Computed values

[GGA-PBEsol] HgCN2 (space group R-3m, rhombohedral) (remark: doubtful): hole mass (harmonic mean over directions) = 0.656 m_e
[HSE06 hybrid DFT] Hf2ZrScNb4 (space group Cmm2, orthorhombic), 2:2 superlattice: calculated band gap = 0.00 eV
[r2SCAN meta-GGA] Sc2C (space group P-3m1): density of states within about 0.4 eV of the Fermi level = 0.739 states/eV per atom
[GGA-PBEsol] CrNi3 (space group P4/mmm, tetragonal): energy of formation = 0.00 eV per atom
[GGA-PBEsol] CaCoSn (space group P4/nmm): energy of formation = -0.35 eV per atom
[mBEEF] Ag2BiSb (space group Pmma), 1 + 1 superlattice: density of states within about 0.4 eV of the Fermi level = 0.417 states/eV per atom
[r2SCAN meta-GGA] MoIr2Co (space group Ama2, orthorhombic): volume = 13.7 Å³ per atom
[BEEF-vdW] Zr3Ta3AlIr (space group R32, rhombohedral), 2:2 superlattice: volume = 18.9 Å³ per atom
[HSE06 hybrid DFT] Ni2TeSe3S3 (space group P31m), 1 + 1 superlattice: calculated band gap = 0.00 eV
[PET-MAD-S 1.6 (machine-learned potential)] Cu4TiGeSe3S3 (space group Cm), 2 + 2 superlattice: energy of formation = -0.57 eV per atom
[HSE06 hybrid DFT] Ti2W2Co2CuAg (space group Pm, monoclinic), 1:1 superlattice: calculated band gap = 0.00 eV
[r2SCAN meta-GGA] Cr8InGa (space group P4/m), 1 + 1 superlattice (remark: not the ground state; doubtful): reflectance at 589 nm = 60.67 %, refractive index at 589 nm = 4.936, refractive index at 193 nm = 1.545, extinction coefficient at 193 nm = 2.110